Simulation summary

formula  space group  case  method  remark  result
rhombohedral CsIF6  R-3, #148  (11-20) surface plane, slab thickness = 12.2 Å  r2SCAN+SOC  -  ionization energy 7.67 eV
tetragonal MgPd4Zn3  P4/mmm, #123  -  r2SCAN  -  density of states within about 0.4 eV of the Fermi level 0.236 states/eV per atom
A15 Nb3Te  -  substitutional iodine impurity at the tellurium site (I_Te), site fraction 1/8  optB88-vdW  doubtful: it includes the strain energy of another functional's geometry  substitution energy 1.81 eV
monoclinic VMoSb4  Cm, #8  substitutional niobium impurity at the molybdenum site (Nb_Mo), site fraction 1/6  mBEEF  doubtful: it includes the strain energy of another functional's geometry  substitution energy -0.81 eV